Simulation summary

r²SCAN+rVV10 predicts that trigonal GaMoSbSe₅ (P-3, trigonal) has a formation enthalpy of -0.5 eV per atom. r2SCAN meta-GGA predicts that cubic GaNbO₃ (Fd-3m, cubic) has a calculated direct gap E_g^dir of 1.46 eV. r2SCAN meta-GGA gives MgPo (Fm-3m) (remark: without spin-orbit coupling) a calculated bandgap of 0.5 eV. r2SCAN meta-GGA predicts that Ni2AlZr2N5 (I4/mmm) has a formation enthalpy of -0.9 eV per atom. r²SCAN+rVV10 gives monoclinic LaCO (C2/m, monoclinic) an atomic volume of 17 A^3/atom. r2SCAN meta-GGA gives hexagonal MnFe₂Pd (P6₃/mmc, hexagonal) a formation enthalpy of 0.1 eV per atom. DFT (PBEsol) gives the orthorhombic Nb₂V₁₀Au₃Hg(110) surface (Pmmm, orthorhombic) a specific surface energy of 2.5 J m⁻². r²SCAN+rVV10 gives tetragonal LaBi₃O₆ (I4/mmm, tetragonal) an atomic volume of 17 A^3/atom. r2SCAN meta-GGA gives the tetragonal MnFe₈(001) surface (I4/mmm, tetragonal) a work function Φ of 3.8 eV. HSE06 hybrid DFT gives rhombohedral LiCa₃OsO₆ (R-3c, rhombohedral) a calculated bandgap of 2.7 eV. G0W0 from HSE06 predicts that monoclinic NiN₂O₂F₄ (C2/m, monoclinic) (start: HSE06) has a G₀W₀(HSE06) fundamental gap of 3.75 eV, a spin-conserving E_g^dir (G0W0/HSE06) of 3.81 eV and a splitting between majority- and minority-spin valence band edges in HSE06-based G0W0 of 0.69 eV. r2SCAN meta-GGA gives the orthorhombic CoTe₂(120) surface a specific surface energy of 0.4 J m⁻².